Simulation summary

calcium iron phosphide CaFe4P12 (Im-3), double counting: fixed, kelvin: 600 / PBEsol+DMFT at 600 K with a fixed double counting / magnetic ions' share of the states at the poorer edge of the gap by DMFT, taken as 0 if there is no gap or a wide band sets it: 0.0 %
rhodium cobalt germanide Rh2CoGe (I4/mmm), u: 3.5, double counting: fixed, kelvin: 600 / PBEsol+DMFT at 600 K with U = 3.5 eV and a fixed double counting / magnetic ions' share of the states at the poorer edge of the gap by DMFT, taken as 0 if there is no gap or a wide band sets it: 0.0 %
Ca1 Ge1 H1 Ni1 (P4/nmm), double counting: fixed, kelvin: 600 / PBEsol+DMFT at 600 K with a fixed double counting / magnetic ions' share of the states at the poorer edge of the gap by DMFT, taken as 0 if there is no gap or a wide band sets it: 0.0 %
nickel oxide Ni7O8 (Fm-3m), u: 7.0, double counting: fixed, kelvin: 1200 / PBEsol+DMFT at 1200 K with U = 7 eV and a fixed double counting / magnetic ions' share of the states at the poorer edge of the gap by DMFT, taken as 0 if there is no gap or a wide band sets it: 5 %
calcium scandium iron silicide Ca2ScFe2Si3 (Cmcm), double counting: fixed, kelvin: 600 / PBEsol+DMFT at 600 K with a fixed double counting / magnetic ions' share of the states at the poorer edge of the gap by DMFT, taken as 0 if there is no gap or a wide band sets it: 0.0 %
magnesium cobalt germanide MgCoGe (P4/nmm), double counting: fixed, kelvin: 600 / PBEsol+DMFT at 600 K with a fixed double counting / magnetic ions' share of the states at the poorer edge of the gap by DMFT, taken as 0 if there is no gap or a wide band sets it: 0.0 %
iron gallium germanide FeGaGe (P4/nmm), double counting: fixed, kelvin: 600 / PBEsol+DMFT at 600 K with a fixed double counting / magnetic ions' share of the states at the poorer edge of the gap by DMFT, taken as 0 if there is no gap or a wide band sets it: 0.0 %
titanium vanadium oxide TiVO4 (Cmmm), u: 4.0, double counting: following, kelvin: 600 / PBEsol+DMFT at 600 K with U = 4 eV / magnetic ions' share of the states at the poorer edge of the gap by DMFT, taken as 0 if there is no gap or a wide band sets it: 0.0 %
barium cobalt nitride BaCoN (Pnma), double counting: fixed, kelvin: 600 / PBEsol+DMFT at 600 K with a fixed double counting / magnetic ions' share of the states at the poorer edge of the gap by DMFT, taken as 0 if there is no gap or a wide band sets it: 0.0 %
lithium lanthanum nickel nitride Li5La2Ni2N4 (I4/mmm), double counting: following, kelvin: 600 / PBEsol+DMFT at 600 K / magnetic ions' share of the states at the poorer edge of the gap by DMFT, taken as 0 if there is no gap or a wide band sets it: 0.0 %
Ni4Zn (I4/m), double counting: fixed, kelvin: 600 / PBEsol+DMFT at 600 K with a fixed double counting / magnetic ions' share of the states at the poorer edge of the gap by DMFT, taken as 0 if there is no gap or a wide band sets it: 0.0 %
magnesium vanadium chloride Mg2VCl6 (P-31m), double counting: following, kelvin: 600 / PBEsol+DMFT at 600 K / magnetic ions' share of the states at the poorer edge of the gap by DMFT, taken as 0 if there is no gap or a wide band sets it: 87 %
thorium manganese carbide ThMnC2 (Amm2), double counting: fixed, kelvin: 600 / PBEsol+DMFT at 600 K with a fixed double counting / magnetic ions' share of the states at the poorer edge of the gap by DMFT, taken as 0 if there is no gap or a wide band sets it: 0.0 %
NbMnBe intermetallic (P-62m) / PBEsol+DMFT at 600 K with a fixed double counting / magnetic ions' share of the states at the poorer edge of the gap by DMFT, taken as 0 if there is no gap or a wide band sets it: 0.0 % / mean lasting moment of the Mn atoms by DMFT: 1.2 μB
Al1 Ba2 Cu1 Mn2 P4 (P-4m2), double counting: following, kelvin: 600 / PBEsol+DMFT at 600 K / magnetic ions' share of the states at the poorer edge of the gap by DMFT, taken as 0 if there is no gap or a wide band sets it: 0.0 %
LiMoO3 (R3c), double counting: following, kelvin: 600 / PBEsol+DMFT at 600 K / magnetic ions' share of the states at the poorer edge of the gap by DMFT, taken as 0 if there is no gap or a wide band sets it: 0.0 %